Calculated properties

[MS1] ordered Si0.5Ge0.5S2 [I-4, no. 82], -2% isotropic strain within the (100) plane: average electron effective mass = 0.94 mₑ